Computed values

BrI2PZn3 [Pm] was studied in PBEsol, where its computed widest gap in the density of states around E_F equals 1.630 eV and its computed energy of the lowest unoccupied state relative to the highest occupied state equals 1.630 eV.
Within PBEsol, a neutral As interstitial in La4AsTe7 [P-4m2] (24-atom cell, from the pure elements) (remark: doubtful: the cell's symmetry or starting geometry may have kept it from a lower structure) is found to have a formation energy of 2.90 eV.
Within r²SCAN+rVV10, Co2Mo4NbTi5 [I4/mmm] is found to have a volume per atom of 15.0 Å^3/atom.
Neutral Mg on the Ce site (MgCe) in CeMg [Pm-3m] (32-atom cell) was studied in PBEsol (remark: doubtful), where its D(E) averaged from about 0.4 eV below to about 0.4 eV above E_F equals 4.536 states/eV per atom, its spin polarisation near the Fermi level equals 30.11 %, its net spin magnetic moment per cell equals 6.162 μ_B and its largest on-site spin moment equals 0.899 μ_B.
Within HSEsol, the (11-20) surface of Ag3Cu [P-6m2] (4.2 Å film) (remark: doubtful: it includes the strain energy of another functional's geometry) is found to have a surface energy σ of 1.16 J m⁻².
In2Ga2TeS5 [Cm] was studied in rev-vdW-DF2, where its E_onset (α = 10 μm⁻¹) equals 2.268 eV, its reflectance (589 nm) equals 30.11 %, its index of refraction n for 589 nm light equals 3.380, its imaginary part of the refractive index at 589 nm equals 0.401, its index of refraction n for 193 nm light equals 1.960 and its imaginary part of the refractive index at 193 nm equals 2.138.
The (100) surface of Pt5Ti [Cmmm] (7.7 Å film) was studied in AM05, where its D(E) averaged from about 0.2 eV below to about 0.2 eV above E_F equals 0.844 states/eV per atom.
In5P3Sb2 [C2] was studied in DD-RSH-CAM, where its computed widest gap in the density of states around E_F equals 0.728 eV and its computed energy of the lowest unoccupied state relative to the highest occupied state equals 0.728 eV.